Formula	Symmetry	Method	Remark	Enthalpy of mixing ΔH_mix from the F-43m end members MgCoSb and MgPtSb [meV/atom]
tetragonal Mg₂CoPtSb₂	P-4m2, no. 115	HSE06	doubtful	-9.630